Formula	Symmetry	Case	Method	DOS near EF (about ±0.4 eV) [states/eV per atom]
AgAu3La2Sn4	P-4m2, tetragonal	neutral Au on the La site, 30 atoms per supercell	r2SCAN	0.356
TaW3S2Se6	P-6m2	neutral S interstitial, 48-atom cell	optPBE-vdW	0.193